Computed values

According to r²SCAN, a (100) slab of Nb3Ge (triniobium germanide) [P4_2/n] has a surface energy of 2.30 J/m².
According to r2SCAN+rVV10, the Mg2HgTe3(132) surface [Imm2] has a surface energy of 0.39 J/m².
According to r2SCAN+rVV10, the (20-1) surface of PtGa15Ge4Sb8Te4 [Cm] (remark: perhaps lowered by a distortion) has a surface energy of 0.74 J/m².
At the r2SCAN+rVV10 level, the (102) surface of HfTe3 [P21/m] (remark: perhaps lowered by a distortion) shows a surface energy of 0.30 J/m².